According to r2SCAN+rVV10, hexahydroborite (Ca[B(OH)4]2·2H2O) has a bulk over shear modulus of 1.96, a longitudinal sound speed of 5.74 km/s, a transverse sound speed of 3.16 km/s, a mean sound speed of 3.52 km/s, a Debye temperature of 529 K and a minimum lattice thermal conductivity of 1.7 W/(m K). According to r²SCAN, monoclinic ZnMg11Ca [No. 12] has a reflectance (450 nm) of 84 %, a reflectance (550 nm) of 84 %, a reflectance (633 nm) of 84 % and a reflectance (650 nm) of 84 %. At the r²SCAN level, monoclinic Al12GaMg16 [No. 8] shows a resistivity times mean free path along worst axis of 21.2 ×10⁻¹⁶ Ω m². At the r²SCAN level, monoclinic Au6MgY [No. 12] shows a unscreened plasma energy of free electrons of 5.91 eV, a least unscreened plasma energy over polarisations of 5.43 eV, a plasmonic quality −ε1/ε2 at 633 nm of 1.2, a sunlight absorbed by an opaque piece of 29 %, a daylight through a 10 nm film of 35 % and a width of hyperbolic range of 0.00 eV. According to r²SCAN, monoclinic RhNiLa2 [No. 11] has an absorption of a small sphere in water (400 to 700 nm) of 14 μm²/μm³ and an absorption of a small sphere in water (700 to 1350 nm) of 4.5 μm²/μm³. According to r²SCAN, monoclinic WAc2N4 [No. 12] has a mean Bader basin volume (Ac) of 22.2 Å³, a mean Bader basin volume (W) of 12.5 Å³ and a mean Bader basin volume (N) of 16.2 Å³. According to r²SCAN, MgTaZn2 [P4/mmm] has a field gradient Vzz (Mg) of 0.53 ×10²¹ V/m², a field gradient's asymmetry (Mg) of 0.00, a quadrupole coupling size (Mg) of 2.57 MHz, a highest NQR line (Mg) of 0.772 MHz, a field gradient Vzz (Ta) of 18.6 ×10²¹ V/m² and a field gradient's asymmetry (Ta) of 0.00. At the r2SCAN shifted to the HSE06 gap level, rhombohedral NbBa3NaO6 [No. 167] shows a refractive index at long wavelengths of 1.98, an electronic permittivity of 3.91, a refractive index at 589 nm of 2.02, a birefringence at long wavelengths of 0.011, a birefringence at 589 nm of 0.011 and a Abbe number of 30. At the r2SCAN+U level, monoclinic Co2SrO4 [No. 11] shows a field gradient Vzz (Sr) of -4.70 ×10²¹ V/m², a field gradient's asymmetry (Sr) of 0.46, a quadrupole coupling size (Sr) of 34.7 MHz and a highest NQR line (Sr) of 5.67 MHz. According to r2SCAN+rVV10, triclinic C22H20CuN4O6 [No. 2] has an electron density of states mass of 12 m_e, an effective density of conduction states at 300 K of 1e+21 per cm³, a distance to the next conduction band of its spin of 0.01 eV, a distance to the conduction bottom of the other spin of 0.02 eV, a hole mass of 48 m_e and a hole density of states mass of 9.4 m_e. According to r2SCAN+rVV10, orthorhombic C12H8Br2FeN4 [No. 58] has a net moment of 0.00 μB per atom. At the r2SCAN+rVV10 level, triclinic ScPSe3S [No. 2] shows an elastic constant (C11) of 81.9 GPa, an elastic constant (C12) of 10.0 GPa, an elastic constant (C13) of 12.7 GPa, an elastic constant (C22) of 70.0 GPa, an elastic constant (C23) of 6.1 GPa and an elastic constant (C33) of 25.4 GPa.